compound	symmetry	system	functional	remark	result
amorphous Ni₂Si (a-Ni₂Si)	-	melt-quench structure, FM start, frozen ions, spin-up and spin-down conductivities added	PBEsol + Kubo-Greenwood	this method missed its lab check on glasses; a learned potential made the glass	electrical resistivity in the T → 0 limit 123 μΩ·cm
C₂H₅-precovered Ru(0001) (4.9 C₂H₅ per nm²) with adsorbed HCO	-	slab cell with a surface area of 1.02 nm²	RPBE//rev-vdW-DF2	the same calculation in rev-vdW-DF2 missed its lab check on clean surfaces; the layer has a lower arrangement that the search missed; the search may have missed a lower arrangement of the layer	ΔE_form with CH₄, H₂O and H₂ gases as the energy reference 2.16 eV
initially bare α-quartz SiO2(0001), closed by siloxane bridges, after replacing 4.9 O per nm² by S	-	1.44 nm² slab cell	RPBE//r2SCAN+rVV10	-	ΔE_vac vs. the unmodified surface (referenced to the potential deep in the slab) 0.03 eV
amorphous InGaZnO_x (In/Ga/Zn molar ratio 2/1/2)	-	O atom (bonded to 1 In and 3 Zn; 3.57 Å from the defect) at interstitial H (charge -1; as H on metal; nearest metals Zn at 1.6 Å, Ga at 2.9 Å, In at 3.0 Å, Zn at 3.0 Å and In at 3.5 Å)	LAK on r2SCAN geometries	such values missed their lab check; a learned potential made the glass; usually not the lowest form at this charge	¹⁷O quadrupole coupling constant (C_Q) 3.05 MHz
diamond-cubic Ge	Fd-3m, no. 227	substitutional C paired with substitutional N, C_3v configuration in the -1 charge state, lattice constants fixed at measured values	HSE06 hybrid DFT	the cell may be too small	average distance between the defect C and its 3 neighbouring Ge atoms in a supercell of 64 lattice sites sampled at a single k-point 1.933 Å; average distance between the defect N and its 3 neighbouring Ge atoms in a supercell of 64 lattice sites sampled at a single k-point 1.931 Å
w-Al₀.₆₇Sc₀.₃₃N(0001) capacitor (Pt(111) electrodes, shorted, V = 0)	-	8 cation planes thick, ordered alloy with zigzag chains of the rarer cation, fcc Pt strained to fit the film, abrupt single-domain model, with 1 N removed and 1 O added for each outermost cation at its top interface, polarized toward the top interface	PBEsol on r2SCAN+rVV10 geometries	not checked against measurements; a band edge is near the Fermi level in r2SCAN+rVV10, so carriers may spill into the film	out-of-plane electric field E_film (negative if opposed to the polarization P) -8.5 MV/cm
beta-Ga2O3	C2/m	Al on Ga's site next to In on Ga's site, charge 0, on the Ga site with 6 O at 1.94 to 2.07 Å, atom: O with 1 Ga at 1.83 Å, 1 Al at 1.86 Å and 1 In at 2.10 Å, 1.9 Å from the defect	PBEsol ΔSCF on r2SCAN geometries	such values missed their lab check	O 1s binding energy shift with respect to the corresponding site in the pristine bulk -0.15 eV; O 1s core-level shift with respect to the site-averaged pristine bulk value -0.37 eV
hexagonal GaN	-	interstitial O, charge state +1, 1 unpaired electron	PBEsol (partly with r2SCAN force constants) + T-matrix	not checked against measurements; the defect's scattering is probably a little low; a charged defect's resonance can depend on the cell's size; leaves out scattering by the defect's spin or reorientation; from a small supercell, whose images affect the defect strongly	lowest resonance frequency of phonon scattering from scattering phase shifts, sharp and broad resonances alike 3.6 THz
the reaction CO* → C* + O* on Al/Co-terminated CoAl(110) precovered with 6.6 AlCl per nm²	-	0.91 nm² cell	rev-vdW-DF2	-	C-O separation at the saddle point for the dissociating bond 1.78 Å; abs(ν_imag) at the TS, rigid slab 429 cm^-1; net adsorbate charge at the transition state from Bader analysis -2.21 e; ΔZPE‡ (forward) -0.06 eV
wurtzite ZnO	P63mc	Ce on Zn's site, charge +2, no free-carrier scattering, 1e20 defects/cm³	PBEsol (partly with r2SCAN force constants) + T-matrix and Boltzmann transport	the same calculation in r2SCAN missed its lab check on dopants that give free carriers; the defect's scattering is probably a little low; the longest shear waves are probably too slow	average phonon-defect scattering rate at 0.5 THz 0.67 ns⁻¹; average phonon-defect scattering rate at 1 THz 16 ns⁻¹
BN	-	recoiling B atom, h-BN structure, bonded to 3 N, 192-atom cell, 0 K, r2SCAN+rVV10 lattice parameters, PKA direction [-0.46 -0.54 1 -0.4] in four-index notation, 46° off-bond, 1.0 Å impact parameter on the N atom 1.0 Å ahead	r2SCAN molecular dynamics	-	maximum kinetic energy of any atom other than the PKA at a recoil energy of 11.9 eV 1.3 eV; maximum kinetic energy of any atom other than the PKA at a recoil energy of 14.3 eV 1.4 eV; maximum kinetic energy of any atom other than the PKA at a recoil energy of 17.2 eV 2.2 eV; maximum kinetic energy of any atom other than the PKA at a recoil energy of 20.6 eV 1.6 eV; maximum kinetic energy of any atom other than the PKA at a recoil energy of 22.6 eV 1.7 eV; maximum kinetic energy of any atom other than the PKA at a recoil energy of 24.8 eV 1.3 eV
freestanding (100)-oriented HfO₂ thin film 6 cation layers thick, cut from the ferroelectric orthorhombic Pca2_1 phase	-	Dy-doped in the outermost cation plane, 2 Hf replaced and 1 O removed per 1×2 cell of 51 Å², no adsorbates, polar axis c	r2SCAN+rVV10	not checked against measurements; the doped film is only metastable	Dy incorporation energy per Dy (bixbyite Dy₂O₃ in, monoclinic HfO₂ out) 0.078 eV per Dy; doping-induced shift of the dopant-side vacuum level relative to the far-side vacuum level -1.06 eV
alpha-Al₂O₃	R-3c, no. 167	Mo at the Al position, charge -1, spin 1, about C3 symmetry, nucleus: Al with 6 O at 1.88 to 2.00 Å, 2.53 Å from the atom with the most spin	DD-PBE0 on HSE06 geometries	-	quadrupole coupling constant C_Q(²⁷Al) -0.38 MHz; Voronoi spin population of the atom -0.006 electrons
an In dangling bond (backed by two P and one O) with Ge in place of the In near the interface of Al2O3 on In-terminated InP(001)	-	0.4 Å into the InP from interface 1, the upper cation-terminated (001) face of InP against Al2O3	HSE06 hybrid DFT	one site in one model	total spin moment in charge state 0 0.00 μB; d(Ge–O), shortest bond of the Ge atom, q = 0 1.922 Å; net atomic charge on the Ge atom from IAO population analysis, charge state 0 0.51 e
diamond cubic Si	Fd-3m	Te on Si's site next to interstitial O, net spin 0 μB at charge +2 and 1 μB at charge +1	DD-r2SCAN	such values missed their lab check	relaxation energy in charge state +2, from the equilibrium geometry of charge state +1 0.04 eV; Huang–Rhys factor in charge state +2, starting from the geometry of charge state +1 1.7; effective phonon energy ħΩ in charge state +2, along the +2/+1 configuration coordinate 24 meV; relaxation energy in charge state +1, from the equilibrium geometry of charge state +2 0.04 eV; Huang–Rhys factor in charge state +1, starting from the geometry of charge state +2 1.7; effective phonon energy ħΩ in charge state +1, along the +2/+1 configuration coordinate 22 meV
the reaction MoCp(CO)2(NO)* + O* → MoCp(CO)(NO)* + CO2* on Mo(110) precovered with 4.6 O per nm²	-	1.75 nm² cell	rev-vdW-DF2	this method missed its lab check on clean surfaces' barriers; the barrier may be too high, as the path starts above the reactants' lowest state; the clean surface's cell may differ in width; the clean surface's value is doubtful	transition-state destabilisation relative to the clean surface, both energies referenced to the gas (positive = less stable) 1.21 eV
Mg in place of one Si atom 2.3 Å below the Mo/Si-terminated tetragonal MoSi2(110) surface	-	-	r2SCAN+rVV10 on rescaled rev-vdW-DF2 geometries	the same calculation in rev-vdW-DF2 missed its lab check on pure metals	substitution energy of Mg for Si relative to bulk Mg and bulk Si 1.62 eV; ΔE_seg (this site minus the equivalent site at 4.5 Å depth) 0.07 eV
(110) surface of RuAl with 1.0 terrace Cl per nm²	-	etch step *Ru + *Cl → RuCl(g) (the Ru is an adatom, and takes Cl from the terrace), 1.00 nm² slab cell	r2SCAN+rVV10	not checked against measurements; r2SCAN+rVV10's magnetism here may be an artefact; the open-shell product is less sure	reaction energy to the separated products 5.23 eV
the reaction COH* → OH* + C* on Si/Ti-terminated Ti5Si3(0001)	-	-	harmonic transition-state theory on rev-vdW-DF2	this method missed its lab check on barriers; the program warned about an electronic state; an adsorbed atom has sunk below the surface	common logarithm of the rate constant of the back reaction in s⁻¹ per site, at 300 °C and unit coverages -31.5
fluorinated (-111)-oriented slab of monoclinic ZrO₂ with 18.0 × 10¹⁴ fluorine atoms per cm²	-	top Zr atom (originally bonded to 6 F; already out on the surface, 6.4 Å from its lattice site) carrying 1 Me2amd (the surface has 1 F fewer; Me2amd = N,N'-dimethylacetamidinate), surface: rebuilt, cell area: 1.33 nm²	r2SCAN+rVV10	includes a rearrangement of the surface; the surface has many rebuilt forms, and lower ones may exist; the surface is metastable, as it has a lower form	Bader atomic charge of Zr 2.71 e; total ligand charge from Bader analysis -0.40 e; outward displacement of the Zr atom -0.45 Å; d_min(Zr–surface) 2.13 Å; N_b(Zr–surface), remaining 3
bixbyite In2O3	Ia-3	N on O's site next to Si on In's site, in its lowest form at each charge	HSE06 hybrid DFT	not checked against measurements	transition level (4+/3+) above E_v 1.24 eV
zincblende InP	-	C at the P position paired with P on the In site, charge +1, C3v symmetry, local vibrational mode: the 2nd highest of 8 found about its light atoms, 2-fold degenerate	r2SCAN meta-GGA	further local modes may be missing	KE(defect C)/KE(mode) 0.82; KE(defect P)/KE(mode) 0.14
Ta-site Nb in amorphous Ta₅₀Si₂₀N₃₀	-	sample mean, one value per site	PBEsol on r2SCAN geometries	not checked against measurements; a learned potential made the glass; sites were chosen for an easy hop of the host's atom	energy gained on bringing a Ta vacancy from far away to a neighbouring site -0.01 eV; barrier to jump into a neighbouring Ta vacancy 1.61 eV; difference in vacancy-mediated diffusion activation energy from Ta self-diffusion, taken as barrier difference less vacancy binding energy -0.10 eV
pristine GaAs (110) facet	-	Mo atom (bonded to 6 F, and to As of the surface) of intact adsorbed MoF6, at a coverage of 0.74/nm²	r2SCAN ΔSCF on r2SCAN+rVV10 geometries	not checked against measurements; functionals disagree widely; less sure for a transition metal in a compound	initial-state contribution to the Mo 3d5/2 core-level shift relative to Mo bonded to 6 F in gas-phase MoF₆ -1.60 eV
first intermediate in the aqueous cleavage of the Si-Si bond of Si(OH)3-Si(OH)3 (a cluster model of silicon) by HF2⁻	-	3 further explicit waters, etchant at 1 mol/L, associative path; at this point: adduct	B3LYP-D4/C-PCM	-	internuclear distance of the scissile Si–Si bond to the leaving group 2.350 Å; new Si–F bond length 1.881 Å; angle between the newly formed bond and the leaving-group bond 87 °
chlorinated m-HfO₂(-111) with 9.2 Cl/nm²	-	reaction Hf(CF3COO)3* + Cl* + CF3COOH(g) → Hf(CF3COO)4* + HCl(g) at a top Hf atom (originally bonded to 4 O and 3 Cl), 1.31 nm² slab cell	rev-vdW-DF2//r2SCAN+rVV10	not checked against measurements; includes the strain of a crowded layer; may include a rearrangement of the surface	ligand uptake energy (negative = exothermic) -0.09 eV
amorphous InGaZnO_x (In/Ga/Zn molar ratio 5/1/3)	-	O atom (bonded to 2 In and 1 Zn; 3.02 Å from the defect) at an O vacancy holding two H (charge +2; as one H on metal and a hydroxyl; the missing O was bonded to 2 In, 1 Ga and 1 Zn; nearest metals In at 2.2 Å, Zn at 2.2 Å, In at 2.3 Å, Ga at 2.3 Å and In at 3.4 Å)	HSE06 on r2SCAN geometries	such values missed their lab check; a learned potential made the glass	¹⁷O quadrupole coupling constant (C_Q) 5.23 MHz
amorphous In-Ga-Zn oxide (In:Ga:Zn = 2:3:1)	-	O atom (neighbours Ga at 1.82 Å (which has 4 O), In at 2.05 Å (5 O), In at 2.15 Å (6 O); 1.91 Å from the defect) at an O vacancy (charge +2; the missing O was bonded to 2 In, 1 Ga and 1 Zn; nearest metals In at 2.3 Å, In at 2.6 Å, Zn at 2.7 Å, Ga at 2.7 Å and In at 3.4 Å)	LAK ΔSCF on r2SCAN geometries	not checked against measurements; a learned potential made the glass; without the cell's charged background, about 0.2 eV higher per unit of positive charge	oxygen 1s core-level binding energy minus its mean value in the film without defects 0.79 eV
amorphous HfO2 on amorphous InGa3Zn2O8	-	O atom (bonded to 1 Zn at 1.99 Å and 2 Hf at 1.99 to 2.14 Å; at the interface) in a stack	PBEsol ΔSCF on HSE06 geometries	atoms' shifts narrowly missed their lab check; one small model of the interface	core-level O 1s binding-energy shift (relative to the mean line inside the atom's own layer) -0.77 eV; initial-state part of the O 1s shift (relative to the mean line inside the atom's own layer) -0.72 eV; final-state (screening) part of the O 1s shift (relative to the mean line inside the atom's own layer) -0.05 eV
MgO	Fm-3m	Ti on Mg's site next to a vacancy of Mg, charge +2, spin 1, about C2v symmetry, nucleus: Mg with 6 O at 2.00 to 2.24 Å, 2.24 Å from the atom with the most spin, mean of 2 alike	PBEsol on HSE06 geometries	HSE06, which gave the structure, may spread the hole too far; the isotropic part lacks core polarization	A_iso(²⁵Mg) 1.45 MHz; anisotropic ²⁵Mg hyperfine coupling constant b (A∥ = a + 2b) -0.24 MHz
reaction Rh(Me-amd)(CO)2* → Rh(CH3NC(CH3)NCH2)(CO)2* + H* on Rh(111) precovered with 1.9 Me-amd per nm²	-	1.57 nm² cell, Me-amd: N,N'-dimethylacetamidinate	RPBE//rev-vdW-DF2	-	forward barrier E_a,fwd, referenced to the adsorbed reactant 1.22 eV; TS energy vs. gas-phase reactant 1.21 eV
cubic BAs	F-43m, no. 216	interstitial Si, q = +2	r2SCAN + T-matrix	not checked against measurements	lowest resonance frequency of phonon scattering from scattering phase shifts, sharp and broad resonances alike 5.1 THz